First-principles data

[r2SCAN+rVV10] C17H11Br2NO2 [P-1, No. 2]: electrons per atom (filled shells, C 2p) = 2.7, band centre from the valence band top (filled shells, C 2p) = -5.10 eV, electrons per atom (filled shells, H 1s) = 0.7, band centre from the valence band top (filled shells, H 1s) = -5.86 eV, electrons per atom (filled shells, O 2p) = 4.6, band centre from the valence band top (filled shells, O 2p) = -3.99 eV
[r2SCAN meta-GGA] MgPd9Zn2 [P4/mmm]: interband ε2 (0.5 eV) = 108, interband ε2 (0.75 eV) = 52, interband ε2 (1 eV) = 23, interband ε2 (1.25 eV) = 17, interband ε2 (1.5 eV) = 17, interband ε2 (2 eV) = 17
[r2SCAN meta-GGA] FeMnAs [P-62m, No. 189]: shear modulus = 47.7 GPa, Young's modulus = 120 GPa, Poisson ratio = 0.26, density = 7.26 g/cm³, hydrostatic bulk modulus = 83.9 GPa, universal anisotropy index = 0.04
[r2SCAN meta-GGA] LuOs2Si2 [I4/mmm]: shear modulus = 86.9 GPa, Young's modulus = 226 GPa, Poisson ratio = 0.30, density = 12.5 g/cm³, hydrostatic bulk modulus = 188 GPa, universal anisotropy index = 0.16
[r2SCAN meta-GGA] Ga6InZn2 [C2/m, No. 12]: nearest neighbours (Zn–Zn) = 2.48 Å, nearest neighbours (Zn–Ga) = 2.53 Å, nearest neighbours (Ga–Ga) = 2.56 Å, nearest neighbours (In–Ga) = 2.96 Å
[r2SCAN+rVV10] Y4CTe3 [Cmmm, No. 65]: states at the Fermi level = 0.32 per eV per atom
[r2SCAN meta-GGA] Ga5Ag6Ca3 [Pmmn, No. 59]: resistivity times mean free path along worst axis = 27.6 ×10⁻¹⁶ Ω m²
[HSE06 hybrid DFT] PuU2Na3N6 [C2/m, No. 12]: calculated least direct gap = 2.04 eV